Simulation summary

Calculations on a substitutional nitrogen impurity (N_O) in amorphous InGaZnO₄ prepared by melt quenching at 3 K/ps (site average) with DD-PBE0 (remark: a learned potential made the glass; not checked against measurements, and a related check on crystals missed) yield a ΔE_rxn of O vacancy filling (½N₂ reference, charge 0 → -1, E_F = E_C, negative when favored) of -0.33 eV and a ΔE_rxn of O vacancy filling (½N₂ reference, charge +2 → -1, E_F = E_C, negative when favored) of -1.42 eV.